Compound	Space group	Method	Result
ordered Cd<sub>0.25</sub>Zn<sub>0.75</sub>Se<sub>0.5</sub>Te<sub>0.5</sub>	Pmm2, orthorhombic	PET-OMat-S+D3(BJ) (machine-learned potential)	atomic volume 26.8 Å³/atom
C<sub>7</sub>H<sub>6</sub>P<sub>2</sub>	P2<sub>1</sub>, monoclinic	rVV10	calculated bandgap energy 2.01 eV